First-principles data

[r2SCAN] interstitial O near the interface of SiO2 on 4H-SiC(11-20), 0.6 Å into the amorphous SiO2 from interface 1, bonded to 2 Si at charge +2, bonded to 2 Si at charge -2 (remark: one site in one model; its rebonding leaves an atom further out short of a bond; the defect moves or rebonds away from this site; not converged with the cell's size; its depth differs with its charge; the same calculation in HSE06 missed its lab check): defect level (0/-2) above E_V of 4H-SiC = 1.93 eV